DFT results

We ran MEAM (force field) on the (10-11) surface of Ni2Cu3 (R-3m) (8.7 Å film) and found that its surface formation energy is 1.6 J/m^2.

We ran SevenNet-l3i5 (machine-learned potential) on the (001) face of cotunnite-type strontium dihydride (Pnma) (10.8 Å thick film) and found that its surface formation energy is 0.4 J/m^2.

We ran EAM (force field) on the (100) face of TiW2 (C2/m) (7.8 Å thick film) and found that its surface formation energy is 2.2 J/m^2.

When the (100) surface of Zn3O2S (Imm2) (3.5 Å film) is calculated with MACE-MPA-0 (machine-learned potential), the surface formation energy is 0.4 J/m^2.